r2SCAN gives a vacancy on the Al sublattice in Al₃Ti (titanium trialuminide) [I4/mmm] (2b sublattice of Al, Strukturbericht D0_22) a relaxation volume (256-site supercell) of -1.9 Å³ and a distance from the vacant site to the nearest Ti atom of 2.72 Å. rev-vdW-DF2 gives adsorbed SiIOCH₃ on Si-terminated NbSi₂(101̄2) (remark: the surface itself rearranges; some starts fell apart, so it may be short-lived) a shortest bond from adsorbate O to surface Nb of 2.37 Å, a shortest bond from adsorbate Si to surface Nb of 2.57 Å, a shortest bond from adsorbate Si to surface Si of 2.77 Å, a C-H bond length within the adsorbate of 1.10 Å, a C-O bond length within the adsorbate of 1.44 Å and a O-Si bond length within the adsorbate of 1.74 Å. ωB97M-V/C-PCM//B3LYP-D4 with no outer waters and a literature proton hydration energy gives the aqueous half-reaction [RuF3(OH)(H2O)2] + e⁻ ⇌ [RuF3(OH)(H2O)2]⁻ (remark: the same calculation in ωB97M-V/SMD missed its lab check) a standard reduction potential vs SHE of 0.67 V. RPBE//rev-vdW-DF2 predicts that Zn(C₂H₅)F adsorbed on the Ir(111) surface (remark: the same calculation in rev-vdW-DF2 missed its lab check on binding energies; some starts fell apart, so it may be short-lived) has a harmonic free energy of adsorption at 10 Pa (200 °C) of 0.79 eV, a harmonic free energy of adsorption at 10 Pa (300 °C) of 1.02 eV and a harmonic free energy of adsorption at 10 Pa (400 °C) of 1.26 eV.